Simulation summary

vaterite-type yttrium orthoborate (No. 15), mobile electrons by r²SCAN + SOC → thermopower S with 1e+18 carriers/cm³ at 300 K -644 μV K⁻¹, thermopower S with 1e+19 carriers/cm³ at 300 K -447 μV K⁻¹, thermopower S with 1e+20 carriers/cm³ at 300 K -257 μV K⁻¹, thermopower S with 1e+21 carriers/cm³ at 300 K -91 μV K⁻¹